- monoclinic Hg2Cd4TeSSe4 (Cm, No. 8): PET-OMat-S (machine-learned potential) energy of formation -0.4 eV per atom
- rhombohedral LaZnPO (R-3m, No. 166), -4.5% strain applied along the [11-20] axis: r²SCAN lowest optical phonon at the zone centre (negative if imaginary) 73.19 cm⁻¹
- wurtzite InSb (P63mc, No. 186), +1.5% [0001] uniaxial strain, lateral dimensions fixed: r²SCAN mean distance to the nearest neighbour 2.847 Å, shortest distance from Sb to its first shell of neighbours 2.847 Å, longest distance from Sb to its first shell of neighbours 2.872 Å
- GeSiC (P3m1), -1% uniaxial strain along [0001]: r²SCAN (remark: without LO-TO splitting) top optical phonon 753 cm⁻¹
- MgZnS2 (P3m1), +3% uniaxial strain along [1-100]: r²SCAN (remark: without LO-TO splitting) top optical phonon 365 cm⁻¹
- orthorhombic BaAg2AlSn (Imm2, No. 44): PBEsol volume 24 Å³ per atom
- monoclinic CuF3 (C2/m, No. 12), -2.4% isotropic strain within the (001) plane: PBEsol+D3(BJ) largest spin moment on one atom 1.010 μB
- stannite Cu2HgSiTe4, +0.8% strain applied along the [100] axis: PET-OMat-S (machine-learned potential) volume 29 Å³ per atom